Computed values

YCo2Ga2B (space group P4/mmm, No. 123) was studied in DFT-r2SCAN, where its plasma energy equals 3.70 eV, its square root of the mean-square Fermi velocity equals 4.49 ×10⁵ m/s, its resistivity–mean free path product (ρλ) equals 17.4 ×10⁻¹⁶ Ω m², its lowest plasma frequency ωp equals 2.97 eV, its largest principal value of ωp equals 4.01 eV and its electrical resistivity times electron mean free path (ρ·λ) for transport along the best axis equals 15.2 ×10⁻¹⁶ Ω m².
TbScGe (space group I4/mmm) was studied in DFT-r2SCAN, where its plasma energy equals 2.28 eV, its square root of the mean-square Fermi velocity equals 2.92 ×10⁵ m/s, its resistivity–mean free path product (ρλ) equals 29.5 ×10⁻¹⁶ Ω m², its lowest plasma frequency ωp equals 1.52 eV, its largest principal value of ωp equals 2.57 eV and its electrical resistivity times electron mean free path (ρ·λ) for transport along the best axis equals 23.3 ×10⁻¹⁶ Ω m².
Mg3PdPt2 (space group P4/mmm, No. 123) was studied in DFT-r2SCAN, where its plasma energy equals 7.14 eV, its square root of the mean-square Fermi velocity equals 12.2 ×10⁵ m/s, its resistivity–mean free path product (ρλ) equals 12.2 ×10⁻¹⁶ Ω m², its lowest plasma frequency ωp equals 6.63 eV, its largest principal value of ωp equals 8.06 eV and its electrical resistivity times electron mean free path (ρ·λ) for transport along the best axis equals 9.69 ×10⁻¹⁶ Ω m².
RhPt3Sn2 (space group Pmc2_1, No. 26) was studied in DFT-r2SCAN, where its plasma energy equals 3.53 eV, its square root of the mean-square Fermi velocity equals 5.00 ×10⁵ m/s, its resistivity–mean free path product (ρλ) equals 21.0 ×10⁻¹⁶ Ω m², its lowest plasma frequency ωp equals 2.77 eV, its largest principal value of ωp equals 3.89 eV and its electrical resistivity times electron mean free path (ρ·λ) for transport along the best axis equals 16.6 ×10⁻¹⁶ Ω m².
Sr3MgGa3 (space group Cmcm, No. 63) was studied in DFT-r2SCAN, where its plasma energy equals 2.70 eV, its square root of the mean-square Fermi velocity equals 3.62 ×10⁵ m/s, its resistivity–mean free path product (ρλ) equals 26.5 ×10⁻¹⁶ Ω m², its lowest plasma frequency ωp equals 1.66 eV, its largest principal value of ωp equals 3.18 eV and its electrical resistivity times electron mean free path (ρ·λ) for transport along the best axis equals 20.3 ×10⁻¹⁶ Ω m².
Within DFT-r2SCAN, LaNi3P2 (space group C2/m, No. 12) is found to have a plasma energy of 2.98 eV, a square root of the mean-square Fermi velocity of 2.58 ×10⁵ m/s, a resistivity–mean free path product (ρλ) of 16.1 ×10⁻¹⁶ Ω m², a lowest plasma frequency ωp of 2.48 eV, a largest principal value of ωp of 3.67 eV and an electrical resistivity times electron mean free path (ρ·λ) for transport along the best axis of 11.5 ×10⁻¹⁶ Ω m².
Ba2Au3Zn4Bi (space group P-4m2, No. 115) was studied in DFT-r2SCAN, where its plasma energy equals 3.39 eV, its square root of the mean-square Fermi velocity equals 5.22 ×10⁵ m/s, its resistivity–mean free path product (ρλ) equals 24.8 ×10⁻¹⁶ Ω m², its lowest plasma frequency ωp equals 1.61 eV, its largest principal value of ωp equals 3.99 eV and its electrical resistivity times electron mean free path (ρ·λ) for transport along the best axis equals 18.1 ×10⁻¹⁶ Ω m².
HfTi5Al3 (space group P6_3/mcm, No. 193) was studied in DFT-r2SCAN, where its plasma energy equals 2.34 eV, its square root of the mean-square Fermi velocity equals 1.86 ×10⁵ m/s, its resistivity–mean free path product (ρλ) equals 19.1 ×10⁻¹⁶ Ω m², its lowest plasma frequency ωp equals 1.97 eV, its largest principal value of ωp equals 2.94 eV and its electrical resistivity times electron mean free path (ρ·λ) for transport along the best axis equals 11.6 ×10⁻¹⁶ Ω m².